{"formula": "ScIr₂Al₃", "sg": "No. 191", "case": "on the lattice of YIr2Al3", "xc": "DFT-LDA", "mean density of states in a window of roughly ±0.2 eV centred on E_F [states/eV per atom]": 0.583}
{"formula": "BaAuMg₂Si", "sg": "No. 107", "case": "on the lattice of BaAuIn2Si", "xc": "HSE", "mean density of states in a window of roughly ±0.2 eV centred on E_F [states/eV per atom]": 0.358}
{"formula": "RhNiCu", "sg": "No. 99", "xc": "AM05", "mean density of states in a window of roughly ±0.2 eV centred on E_F [states/eV per atom]": 1.403, "spin polarisation near the Fermi level [%]": -22.73, "maximum site-projected spin moment [μ_B]": 0.615}
{"formula": "ZrZn₂", "sg": "No. 189", "xc": "HSE", "remark": "doubtful: the average over energy may be far from the value at the Fermi level itself, and can even change the other way", "mean density of states in a window of roughly ±0.2 eV centred on E_F [states/eV per atom]": 0.208}